crystal  system  functional  remark  enthalpy at 298 K relative to the separated reactants [kJ/mol]
the reactant complex of the gas-phase abstraction Pt(MeCp)(CH3)3 + H → Pt(MeCp)(CH2)(CH3)2 + H2  doublet  r²SCAN-D4//ωB97X-D3(BJ)  not checked against measurements  -1.9
reactant complex of the gas-phase protolysis Ni(acac)2 + CH3OH → Ni(CH3O)(acac) + Hacac  triplet; Hacac: acetylacetone (enol), acac: acetylacetonate  r²SCAN-D4//ωB97X-D3(BJ) (ωB97X-V for some structures)  not checked against measurements; a ground state's spin is unsure  -61.8